Computed values

compound, symmetry, functional, remark, result
KLaRu2O6, P4/mmm, SevenNet-l3i5 (machine-learned potential), -, compression modulus 167 GPa
CaTa2O6, P42/mnm, DFT-PBEsol, doubtful, effective mass of electrons 2.41 m_e